DFT results

ordered Sr0.5Ca0.5TiO3 (I-42m) | PBEsol (remark: doubtful: it includes the strain energy of another functional's geometry) | energy of formation -3.26 eV per atom
ordered Sb2Se1.5Te1.5, 2D sheet | LAK | hole mass (harmonic mean over directions) 0.373 m_e
ferberite (FeWO4) (P2/c), +0.75% shear, axes [100] and [010] | PBEsol | net moment 0.67 μB per atom
cadmoselite (CdSe), biaxially strained by -1.6% in the (11-20) plane | PBEsol (remark: without LO-TO splitting) | top optical phonon 190 cm⁻¹
HfNbC2 (Imma) | PBE | theoretical band gap 0.00 eV
Ni3Fe (Pmmn), +3% shear, axes [100] and [001] | EAM (force field) | energy relative to the unstrained cell 2.268 meV/atom | shear stress 2.311 GPa
Fe2CoNi2 (I4mm) | PBEsol | largest spin moment on one atom 2.545 μB
WCoSi (P3_112) | LDA | density of states within about 0.2 eV of the Fermi level 0.760 states/eV per atom
V2MnCo (P4/mmm) | PBEsol | theoretical band gap 0.00 eV
GeS (R3m) | PBE (remark: without LO-TO splitting) | top optical phonon 217 cm⁻¹
YScO3 (P6_3/mmc) | GW (G₀W₀@PBEsol) | theoretical smallest direct gap 5.393 eV
Li6NBr3 (I4/m) | PBE | hole mass (harmonic mean over directions) 2.384 m_e
In2BP2As (Imm2) | mBJ | hole mass (harmonic mean over directions) 0.212 m_e
VSnSe2S2 (P3m1) | LDA | density of states within about 0.2 eV of the Fermi level 0.411 states/eV per atom | spin polarisation near the Fermi level 76.64 % | largest spin moment on one atom 1.090 μB
CoCrS2Br2, 2D sheet, biaxially strained in plane by +1% | PBE | mean distance to the nearest neighbour 2.367 Å | height between the outermost atoms 5.518 Å | shortest distance from S to its first shell of neighbours 2.270 Å | longest distance from S to its first shell of neighbours 2.394 Å
B4N3P (Cm), -0.75% biaxial strain in the (001) plane | PBEsol | hole mass (harmonic mean over directions) 0.330 m_e | energy relative to the unstrained cell 1.799 meV/atom | mean in-plane stress, positive in tension -5.196 GPa
CuAg7O4 (R-3m) | r2SCAN (remark: doubtful: the gap is so narrow that the bands may be inverted) | hole mass (harmonic mean over directions) 0.506 m_e
HfZr2TiN4 (C2/m), +2% uniaxial strain along [001] | vdW-DF-cx | theoretical band gap 0.00 eV
LaCo3B4O12 (R32), biaxially strained by +2% in the (0001) plane | HSE06 | theoretical smallest direct gap 3.782 eV
K2Li3GaO4 (P2_1/c) | RPBE | theoretical band gap 3.63 eV
hcp Cu | RPBE (remark: without LO-TO splitting) | top optical phonon 228 cm⁻¹
Pb3C2Ge (P3m1), at 2 GPa | LDA | volume 20.0 Å³ per atom
Y2Sc2InN5 (P1), P1 order with 63% unlike pairs | MACE-MPA-0 (machine-learned potential) | transverse speed of sound in a polycrystal 4.538 km/s | elastic Debye temperature 633.9 K
In (I4_1/amd) | MACE-MPA-0 (machine-learned potential) (remark: without LO-TO splitting) | top optical phonon 109 cm⁻¹